Calculated properties

Q: What does transition-state theory on ωB97M-V//r²SCAN+rVV10 give for the reaction O-[C5H13O2Si]* + Hf(OtBu)4 → O-Hf(OtBu)3* + [C5H13O2Si]OtBu (Hf(OtBu)4 = tetrakis(tert-butoxo)hafnium) at a full inhibitor layer of trimethoxy(propyl)silane (bound by Si(nPr)(OMe)3 + H* → SiC5H13O2* + CH4O; 2.8 per nm²) on amorphous SiO2 with 4.1 OH per nm² (1.45 nm² cell, gas at 10 Pa) (remark: not checked against measurements; from a constrained structure, not a true saddle; one patch of a glass that a learned potential made; the final products' energy is unknown; the slab has a lower form; with estimated vibrations)?
A: The log10(net TOF / s⁻¹) at 150 °C, without competing reactions is -54.3, the log10(net TOF / s⁻¹) at 250 °C, without competing reactions is -45.6 and the log10(net TOF / s⁻¹) at 350 °C, without competing reactions is -39.6.